First-principles data

the surface step cyclo[CH(SiCl2)CHCHCHCH]* → cyclo[CH(SiCl)CHCHCHCH]* + Cl* on the Ru/Si-terminated CsCl-type RuSi(110) surface was studied in r2SCAN+rVV10//rev-vdW-DF2 (remark: the same calculation in rev-vdW-DF2 missed its lab check), where its energy barrier for the surface reaction from the adsorbed initial state equals 0.72 eV.
The reaction Ge-H* + SiH3Cl → Ge-SiH2Cl* + H2 on H-passivated Ge(100)-2×1 with each dimer atom bonded to one H (1.28 nm² supercell, gas pressure 10 Pa) was studied in transition-state theory on r2SCAN+rVV10 (remark: this method missed its lab check on sticking probabilities; with estimated vibrations), where its log₁₀ of the Arrhenius prefactor for the surface reaction starting from the adsorbed state, in s⁻¹, at 250 °C equals 12.1 and its log10(k/s⁻¹) from the adsorbed state at 250 °C equals -5.6.
Within rev-vdW-DF2, CH3CH2OH on Rh(111) is found to have a change in zero-point energy upon adsorption of 0.02 eV, a Bader net charge Q_ads of 0.05 e, a ΔΦ (after minus before adsorption) at one adsorbate per 1.01 nm² of -0.87 eV and an ω_max of the adsorbate (harmonic) of 3512 cm-1.
Within rev-vdW-DF2//r2SCAN+rVV10, the reaction Li* + F* + CO(g) → Li vacancy + LiF(CO)(g) at a top Li atom (originally bonded to 5 F) on LiF surface with (100) orientation (surface unit cell of 1.18 nm²) (remark: not checked against measurements) is found to have an overall ΔE per removed atom of 3.42 eV.
the gas-phase dissociative ionization e⁻ + SiMe3(CF3) → SiMe3⁺ + CF3 + 2 e⁻ was studied in PBE0-D3(BJ)//ωB97X-D3(BJ) (remark: not checked against measurements), where its E_th (thermochemical, 0 K) equals 10.00 eV.
the gas-phase dissociation MoOCl(NEt2)⁺ → MoO(NEt2)⁺ (rearranged) + Cl was studied in ωB97M-V//ωB97X-D3(BJ) (remark: not checked against measurements), where its ΔE_diss(0 K) equals 3.77 eV.
the NH2⁻ + TiF3 fragmentation channel in DEA to gaseous TiF3(NH2) was studied in r2SCAN-D4//ωB97X-D3(BJ) (remark: not checked against measurements), where its E_th (thermochemical, 0 K) equals 3.13 eV.
A surface Si atom (bonded to 3 Si and 4 Ti, and to Al of the adsorbate; 0.6 Å below the adsorbate-free surface's top heavy atom) beside intact adsorbed AlMe2(OiPr) on bare, unpassivated (001) surface of the C54 polymorph of TiSi2 (0.64 nm⁻² coverage) was studied in PBEsol ΔSCF on r2SCAN+rVV10 geometries (remark: its lab check passed, but had no case like this; the thin slab distorts; the surface is metastable, as it has a lower form; a bond of the surface opens), where its binding energy E_b of the silicon 2p3/2 level with respect to the Fermi energy after calibration to one experimental line equals 99.14 eV and its Si 2p3/2 binding energy shift relative to the substrate peak equals -0.02 eV.